First-principles data

polar orthorhombic (Pca21) ZrO2 with Mg on 6.25% of the cation sites and Nb on 12.5% of the cation sites, stress-free, one quasi-random Zr26Nb4Mg2O64 cell, uniform polarization reversal with oxygen crossing the cation planes, through Pbcm by r2SCAN+rVV10 (remark: not checked against measurements) => activation barrier for ferroelectric switching 128.7 meV per formula unit, energy offset of the reversed-polarization state from the starting state, without dopant migration 5.1 meV per formula unit, spontaneous polarization Ps (half the switched charge along c) 68.7 μC/cm²
theta-alumina, Mg–Mg defect pair (Mg_Al–Mg_Al), q = +1, S = 3/2, 4-fold and 6-fold coordinated Al sites with mean O–Al distances of 1.77 and 1.93 Å, approximate C1 symmetry by DD-PBE0 on HSE06 geometries => summed spin population Σρ(Al) -0.05 electrons, summed spin population Σρ(Mg) -0.01 electrons, summed spin population Σρ(O) 3.06 electrons
the aqueous cleavage of the Si-N bond of Si(OH)3-NHSiH3 (a cluster model of silicon nitride) by water, 4 further explicit waters, in pure water, associative path by r2SCAN-D4/SMD//B3LYP-D4 (remark: this method missed its lab check; ωB97M-V's Si-N barriers are far below those from measured etch rates) => maximum Gibbs energy rise from the reactants or any minimum to a later transition state at 25 °C 68.4 kJ mol⁻¹, log10(k_Eyring/s⁻¹) per bond at 25 °C in pure water 0.8
BN in F-43m, vacancy of B next to interstitial H, charge +1, spin 3/2, about C3v symmetry by DD-PBE0 on HSE06 geometries (remark: a state with opposed spins is lower; not HSE06's ground state) => summed spin population Σρ(B) -0.03 electrons, summed spin population Σρ(H) 0.08 electrons, summed spin population Σρ(N) 2.94 electrons
rutile GeO2:Sn (P42/mnm) with Sn_Ge on 6.25% of Ge sites, 2.2×10²¹ cm⁻³, periodic charge-neutral doping, pristine r2SCAN lattice constants by DFT (r2SCAN) (remark: not checked against measurements) => mean linear strain ε_lin if the fixed-cell constraint were released 0.626 %, lattice strain Δc/c₀ at zero stress 0.765 %, stress-free strain perpendicular to c 0.556 %, relative change in lattice parameter per unit dopant concentration 2.80 Å3, calculated band gap change due to dopant-induced lattice strain alone -0.267 eV
(110) surface of tungsten with a 2×1 superstructure of oxygen in threefold hollows at half-monolayer coverage, C atom (in C2H5Zn; bonded to 3 H and C) of the adsorbed product of the step ZnEt2 → ZnEt* + Et*, adsorbate coverage of 0.88 per nm² by PBEsol ΔSCF on r2SCAN+rVV10 geometries (remark: its lab check passed, but had no case like this; the product may have lower forms) => C 1s core-level binding energy (CLBE, Fermi-level reference, aligned to one measured peak) 284.30 eV
gas-phase dissociative ionization e⁻ + Zr(OMe)4(NCMe) → Zr(OMe)3(NCMe) + OCH3⁺ (rearranged) + 2 e⁻, NCMe: acetonitrile by r2SCAN-D4//ωB97X-D3(BJ) (remark: not checked against measurements) => thermodynamic threshold energy at 0 K 11.25 eV
CH3/Mo(110) with 2.3 EtCp nm⁻² preadsorbed, in-plane cell area 1.75 nm² by r2SCAN+rVV10//rev-vdW-DF2 (remark: the same calculation in rev-vdW-DF2 missed its lab check on clean surfaces; the clean surface's cell may differ in width) => E_ads − E_ads(clean surface), positive if weaker 0.12 eV
indium phosphide (InP), C at an interstitial site, neutral defect with 2 unpaired electrons by r2SCAN + T-matrix and Boltzmann transport (remark: this method missed its lab check; leaves out scattering by the defect's spin or reorientation; rough, as an atom is too loosely held to be harmonic) => κph (T = 300 K, n_def = 1 × 10¹⁷ cm⁻³) 63.4 W m-1 K-1, kL (300 K, defect conc. 1e18 cm⁻³) 58.3 W m-1 K-1, kL (300 K, defect conc. 1e19 cm⁻³) 42.5 W m-1 K-1, lattice thermal conductivity κL (300 K, 1e20 defects/cm³) 22.9 W m-1 K-1, κL at 300 K with 1 × 10²¹ defects/cm³ 10.5 W m-1 K-1
reaction of adsorbed TiBr4 with adsorbed SiI3 to adsorbed TiBr3 and adsorbed SiBrI3 on Si-terminated TiSi(210) (axes b < c < a) by harmonic transition-state theory on r2SCAN+rVV10//rev-vdW-DF2 (remark: the same calculation in rev-vdW-DF2 missed its lab check on barriers; an adsorbate has partly split; close to its periodic image, so may depend on the cell's size) => log10 of the forward reaction rate per site in s⁻¹ at unit coverages and 200 °C 1.8, log10 of the forward reaction rate per site in s⁻¹ at unit coverages and 300 °C 3.7, log10 of the forward reaction rate per site in s⁻¹ at unit coverages and 400 °C 5.0, log10 of the reverse rate constant in s⁻¹ at 300 °C, per site at unit coverages 5.9
wurtzite ZnO in P63mc, Ag on Zn's site next to N on O's site, charge 0, spin 1, about C1 symmetry, nucleus: Zn with 3 O at 1.95 to 1.98 Å and 1 N at 1.98 Å, 1.98 Å from the atom with the most spin by r2SCAN on HSE06 geometries (remark: the ground state is unsure; the sign means little, as η is near 1) => ⁶⁷Zn electric quadrupole coupling e²qQ/h 5.30 MHz
adsorbed Si2H6 → adsorbed SiH3SiH2 + adsorbed H on Ni/Si-terminated NiSi(111) bearing 0.6 iPr-dad ligands per nm², 1.54 nm² cell, iPr-dad: 1,4-diisopropyl-1,4-diazabutadiene by rev-vdW-DF2 (remark: not checked against measurements; an adsorbed state may be short-lived) => ΔE of reaction with adsorbates at infinite separation -1.27 eV